Task: estimate the HSE06 on r²SCAN+rVV10 geometries result for Ca-substituted perovskite SrHfO3 (4 Ca on Sr sites per 8 formula units) (one special quasirandom structure, stress-free) (remark: not checked against measurements; the perovskite cell's tilts and polarity may come from its cation order).
Answer: energy relative to 0.5 perovskite SrHfO3 + 0.5 perovskite CaHfO3 55.2 meV per formula unit